[optB88-vdW] α′-Ag₃In in Pm-3m, cubic: lowest zone-center optical phonon frequency (negative if imaginary) = 91.68 1/cm